{"compound": "BaO3", "space_group": "Aea2, No. 41", "system": "at 5 GPa", "method": "r²SCAN", "remark": "without LO-TO splitting", "highest phonon wavenumber at q = 0 (without LO–TO splitting) [cm-1]": 938}
{"compound": "GaRhF6", "space_group": "R-3, No. 148", "method": "HSE", "remark": "without LO-TO splitting", "highest phonon wavenumber at q = 0 (without LO–TO splitting) [cm-1]": 657}
{"compound": "Ca2Rh3Ni", "space_group": "R-3m, No. 166", "system": "-1% uniaxial strain along [1-100]", "method": "GGA-PBEsol", "remark": "without LO-TO splitting", "highest phonon wavenumber at q = 0 (without LO–TO splitting) [cm-1]": 271}
{"compound": "Zr4GaN2S", "space_group": "P-6m2, No. 187", "method": "SevenNet-0 (machine-learned potential)", "remark": "without LO-TO splitting", "highest phonon wavenumber at q = 0 (without LO–TO splitting) [cm-1]": 416}